1. In on Hf's site near the interface of amorphous HfO2 on amorphous InGa3Zn2O8, 1.4 Å into the amorphous HfO2 from interface 2, at a site bonded to 6 O: HSE06 hybrid DFT (remark: one site in one model; a metastable level; involves a charge at which the stack's own anions bond to each other; not converged with the cell's size; this method missed its lab check; includes rebonding) 1D configuration coordinate offset ΔQ, charge states +1/0 5.4 amu^½ Å
2. o-hafnium dioxide (space group #29), carbon incorporated on the oxygen sublattice, on the O site with 4 Hf neighbours at a mean 2.18 Å, net spin 1 μB at charge -1 and 0 μB at charge -2: r2SCAN meta-GGA mass-weighted lattice relaxation ΔQ between the -1 and -2 charge states 2.97 amu^½ Å, maximum atomic displacement between charge states -1 and -2 0.11 Å
3. sinoite (disilicon dinitride oxide), nickel incorporated on the silicon sublattice, net spin 3 μB at charge -1 and 2 μB at charge -2: HISS mass-weighted lattice relaxation ΔQ between the -1 and -2 charge states 1.72 amu^½ Å, maximum atomic displacement between charge states -1 and -2 0.27 Å
4. diamond-cubic Ge (space group Fd-3m), In on Ge's site next to a vacancy of Ge, net spin 1 μB at charge 0 and 0 μB at charge -1: HISS (remark: it has rearranged away from the named sites; the spin is unsure) mass-weighted lattice relaxation ΔQ between the 0 and -1 charge states 0.90 amu^½ Å, maximum atomic displacement between charge states 0 and -1 0.03 Å
5. 4H-carborundum (space group #186), carbon–chlorine defect pair (C_Si–Cl_C), on the hexagonal site of C and the quasi-cubic site of Si, net spin 1 μB at charge 0 and 0 μB at charge -1: HISS (remark: the same atoms are lower as another defect; depends on the cell's size) mass-weighted lattice relaxation ΔQ between the 0 and -1 charge states 1.06 amu^½ Å, maximum atomic displacement between charge states 0 and -1 0.13 Å
6. rutile (titania), rhenium incorporated on the titanium sublattice, net spin 2 μB at charge +1 and 3 μB at charge 0, in a metastable form at charge +1: r2SCAN meta-GGA (remark: depends on the cell's size) mass-weighted lattice relaxation ΔQ between the +1 and 0 charge states 1.47 amu^½ Å, maximum atomic displacement between charge states +1 and 0 0.07 Å
7. α-aluminium oxide (space group #167), carbon–hydrogen defect pair (C_O–H_i), net spin 0 μB at charge +1 and 1 μB at charge 0: DD-r2SCAN mass-weighted lattice relaxation ΔQ between the +1 and 0 charge states 3.73 amu^½ Å, maximum atomic displacement between charge states +1 and 0 0.68 Å
8. hafnium zirconate (HfZrO4) (space group #7), yttrium incorporated on the zirconium sublattice, net spin 1 μB at charge 0 and 0 μB at charge -1: HSE06 hybrid DFT (remark: the same atoms are lower as another defect) mass-weighted lattice relaxation ΔQ between the 0 and -1 charge states 3.01 amu^½ Å, maximum atomic displacement between charge states 0 and -1 0.17 Å
9. alpha-quartz germanium oxide, boron incorporated on the germanium sublattice, net spin 1 μB at charge 0 and 0 μB at charge -1: DD-r2SCAN mass-weighted lattice relaxation ΔQ between the 0 and -1 charge states 6.17 amu^½ Å, maximum atomic displacement between charge states 0 and -1 0.70 Å
10. h-boron nitride, oxygen incorporated on the nitrogen sublattice, net spin 0 μB at charge +1 and 1 μB at charge 0: DD-r2SCAN mass-weighted lattice relaxation ΔQ between the +1 and 0 charge states 2.02 amu^½ Å, maximum atomic displacement between charge states +1 and 0 0.37 Å
11. 2H-aluminium nitride, palladium incorporated on the aluminum sublattice, net spin 1 μB at charge +2 and 2 μB at charge +1: DD-r2SCAN mass-weighted lattice relaxation ΔQ between the +2 and +1 charge states 0.98 amu^½ Å, maximum atomic displacement between charge states +2 and +1 0.11 Å
12. an S vacancy near the interface of amorphous SiO2 on monolayer MoS2, 1.5 Å into the monolayer MoS2 from interface 2, at a site bonded to 3 Mo: HSE06+D3(BJ) (remark: one site in one model; a nearby site is lower; the defect moves or rebonds away from this site; includes a wider rearrangement of the stack; not converged with the cell's size; a broken-symmetry spin state; this method missed its lab check) 1D configuration coordinate offset ΔQ, charge states 0/-1 3.6 amu^½ Å
13. zinc-blende SiGe, boron–vacancy defect pair (B_Si–V_Si), an ordered alloy, net spin 0 μB at charge +1 and 1 μB at charge 0: DD-r2SCAN (remark: the same atoms are lower as another defect) mass-weighted lattice relaxation ΔQ between the +1 and 0 charge states 3.18 amu^½ Å, maximum atomic displacement between charge states +1 and 0 0.21 Å
14. low quartz (silicon dioxide), sulfur–tin defect pair (S_O–Sn_Si), net spin 1 μB at charge +3 and 0 μB at charge +2, in a metastable form at charge +2: HISS (remark: it has rearranged away from the named sites; one charge is never the lowest (negative U); an unsure charge correction) mass-weighted lattice relaxation ΔQ between the +3 and +2 charge states 5.11 amu^½ Å, maximum atomic displacement between charge states +3 and +2 0.31 Å
15. ZB gallium(III) arsenide, oxygen–vacancy defect pair (O_As–V_As), net spin 0 μB at charge 0 and 1 μB at charge -1: HISS (remark: one charge is never the lowest (negative U); the same atoms are lower as another defect) mass-weighted lattice relaxation ΔQ between the 0 and -1 charge states 4.30 amu^½ Å, maximum atomic displacement between charge states 0 and -1 0.44 Å
16. diamond cubic elemental silicon (space group #227), arsenic–antimony defect pair (As_Si–Sb_Si), net spin 0 μB at charge +2 and 1 μB at charge +1: r2SCAN meta-GGA (remark: the pair isn't bound at some charges) mass-weighted lattice relaxation ΔQ between the +2 and +1 charge states 0.84 amu^½ Å, maximum atomic displacement between charge states +2 and +1 0.06 Å
17. α-gallium(III) nitride, beryllium–zinc defect pair (Be_Ga–Zn_Ga), net spin 0 μB at charge 0 and 1 μB at charge -1: HISS (remark: one charge is never the lowest (negative U)) mass-weighted lattice relaxation ΔQ between the 0 and -1 charge states 5.38 amu^½ Å, maximum atomic displacement between charge states 0 and -1 0.75 Å
18. β-Si3N4 (space group P63/m), B on Si's site next to C on Si's site, net spin 1 μB at charge 0 and 0 μB at charge -1, in a metastable form at charge 0: DD-r2SCAN (remark: the pair isn't bound at some charges) mass-weighted lattice relaxation ΔQ between the 0 and -1 charge states 1.16 amu^½ Å, maximum atomic displacement between charge states 0 and -1 0.13 Å
19. indium gallium zinc oxide (InGaZnO4) (space group #10), nitrogen–vacancy defect pair (N_O–V_Zn), with its cations ordered, on the O site with 2 Ga + 2 Zn neighbours at a mean 1.99 Å, net spin 2 μB at charge +1 and 1 μB at charge 0: r2SCAN meta-GGA (remark: one charge is never the lowest (negative U)) mass-weighted lattice relaxation ΔQ between the +1 and 0 charge states 3.13 amu^½ Å, maximum atomic displacement between charge states +1 and 0 0.19 Å
20. monoclinic ZrO2 (space group P21/c), interstitial Zr, net spin 1 μB at charge +3 and 0 μB at charge +2: DD-r2SCAN mass-weighted lattice relaxation ΔQ between the +3 and +2 charge states 2.20 amu^½ Å, maximum atomic displacement between charge states +3 and +2 0.15 Å
21. hafnon (hafnium orthosilicate), zinc incorporated on the hafnium sublattice, net spin 0 μB at charge 0 and 1 μB at charge -1, in a metastable form at charge -1: r2SCAN meta-GGA (remark: the spin is unsure; one charge is never the lowest (negative U); less sure for a partly filled level) mass-weighted lattice relaxation ΔQ between the 0 and -1 charge states 6.64 amu^½ Å, maximum atomic displacement between charge states 0 and -1 0.93 Å
22. N_O defect near the Al2O3-on-GaN(0001) interface, 4.7 Å into the amorphous Al2O3 from interface 1, the Ga face, (0001), of GaN against Al2O3, at a site bonded to 3 Al: HSE06 hybrid DFT (remark: one site in one model; the glass itself may hold the carrier; this method missed its lab check; includes rebonding) 1D configuration coordinate offset ΔQ, charge states +1/0 10.7 amu^½ Å
23. magnesia (MgO) (space group #225), gold incorporated on the magnesium sublattice, net spin 0 μB at charge +3 and 1 μB at charge +2: DD-r2SCAN mass-weighted lattice relaxation ΔQ between the +3 and +2 charge states 1.59 amu^½ Å, maximum atomic displacement between charge states +3 and +2 0.23 Å
24. zincite (zinc(II) oxide), nitrogen–vacancy defect pair (N_O–V_Zn), net spin 1 μB at charge +2 and 2 μB at charge +1: r2SCAN meta-GGA (remark: one charge is never the lowest (negative U); the same atoms are lower as another defect; it has rearranged away from the named sites) mass-weighted lattice relaxation ΔQ between the +2 and +1 charge states 12.76 amu^½ Å, maximum atomic displacement between charge states +2 and +1 1.77 Å